{"formula": "Br5 Cl1 Cs2 Ti1", "sg": "I4mm, tetragonal", "case": "(1 0 0) face, 7.5 Å slab", "xc": "DFT-LDA", "ionisation energy [eV]": 6.6}